Simulation summary

| Crystal | System | Theory | Remark | Vertical trap level above E_V of Si0.75Ge0.25, charge state +1 → 0 [eV] | Relaxation energy after the vertical transition from charge +1 to 0 [eV] | Configuration-coordinate difference ΔQ between the +1 and 0 charge states [amu^½ Å] |
|---|---|---|---|---|---|---|
| a Si vacancy near the interface of SiO2 on Si0.75Ge0.25(110) strained to Si | 8.7 Å into the Si0.75Ge0.25 from interface 1, at a site bonded to 4 Si | HSE06 | one site in one model; one charge is only metastable; a nearby site is lower; a lower state of another sort isn't counted; not converged with the cell's size; this method missed its lab check | 0.07 | 0.33 | 10.3 |